Simulation summary

We ran r²SCAN molecular dynamics on the recoil ejection of Cl from the surface of p(2×2)-reconstructed Si(100) slab (initially adsorbate-free, tilted dimers) with Cl added at a surface density of 3.4 nm⁻² (outermost Cl atom with 1 Cl-Si bond to the surface, recoil along the outward surface normal, 1.18 nm² cell, 0 K) (remark: this method missed its lab check on differences between elements' cohesive energies; from the kinematics of one elastic head-on hit from behind, so not a sputtering threshold) and found that its minimum incident He ion energy to reach the recoil threshold is 13.9 eV, its minimum incident Ne ion energy to reach the recoil threshold is 5.46 eV, its minimum incident Ar ion energy to reach the recoil threshold is 5.07 eV, its minimum incident Kr ion energy to reach the recoil threshold is 6.04 eV, its minimum incident Xe ion energy to reach the recoil threshold is 7.54 eV and its minimum incident electron energy to transfer the threshold recoil energy is 76.0 keV.